First-principles data

Within rev-vdW-DF2, CH₃ on Rh(111) with 2.5 Me-amd nm⁻² preadsorbed (1.57 nm² cell, Me-amd: N,N'-dimethylacetamidinate) is found to have a nearest-neighbour C_ads–Rh_surf distance of 2.26 Å and an intra-adsorbate C–H bond length of 1.12 Å.